1. slab of Pca2_1 Hf<sub>0.5</sub>Zr<sub>0.5</sub>O<sub>2</sub>(111) in contact on both sides with the (111) surface of short-circuited rhodium electrodes, 6 cation planes thick, ordered alloy, fcc Rh strained to fit the film, abrupt single-domain model, polarization counted from cubic fluorite, with 1 O removed for each outermost cation at its top interface, polarized toward the top interface: r²SCAN+rVV10 (remark: not checked against measurements; includes any change in the interface's reconstruction) energy change from the stoichiometric interface (relative to O2 at 0 K, uncorrected) 3.98 eV per O removed
2. slab of Pca2_1 Hf<sub>0.5</sub>Zr<sub>0.5</sub>O<sub>2</sub>(111) in contact on both sides with the (111) surface of short-circuited platinum electrodes, 6 cation planes thick, ordered alloy, fcc Pt strained to fit the film, abrupt single-domain model, polarization counted from cubic fluorite, with 1 O removed for each outermost cation at its top interface, polarized toward the top interface: LDA on r²SCAN+rVV10 geometries (remark: not checked against measurements; an electrode reconstructed; the film became polar in the plane at an interface; an electrode reconstructed in the reference capacitor; includes any change in the interface's reconstruction) energy change from the stoichiometric interface (relative to O2 at 0 K, uncorrected) 3.73 eV per O removed
3. MFM capacitor at V = 0 (film: Pca21 ZrO<sub>2</sub> (001), both electrodes: TiN (111) with Ti termination), 8 cation planes thick, rock-salt TiN strained to fit the film, abrupt single-domain model, polarization counted from cubic fluorite, with 1 O removed for each outermost cation at its top interface, polarized away from the top interface: LDA on r²SCAN+rVV10 geometries (remark: not checked against measurements; includes any change in the interface's reconstruction) energy change from the stoichiometric interface (relative to O2 at 0 K, uncorrected) 5.85 eV per O removed